Simulation summary

r2SCAN meta-GGA run on H_i defect in amorphous In-Ga-Zn oxide, cation ratio In:Ga:Zn = 1:2:1, 171-atom model no. 7, E_F = E_CBM, chemical potential from ½H₂ (remark: a learned potential made the glass; the activation energy is too high, to judge by measurements) finished: formation plus migration energy for long-range diffusion, from the lowest-energy site, charge state +1 = 0.38 eV
HISS run on interstitial H in amorphous In-Sn-Zn oxide (In:Sn:Zn = 3:1:2), 145-atom sample no. 4, Fermi level at the conduction band minimum, against ½H2 (remark: a learned potential made the glass; the activation energy is too high, to judge by measurements) finished: formation plus migration energy for long-range diffusion, from the lowest-energy site, charge state +1 = 0.25 eV